compound  case  functional  result
tetragonal barium tin tetrafluoride  atomically thin sheet, thickness 1 layer  LDA  EA 1.34 eV
germanium(IV) oxide  (001)-oriented film, roughly 9 Å in thickness, outermost O sites occupied by S  optB88-vdW  WF 4.80 eV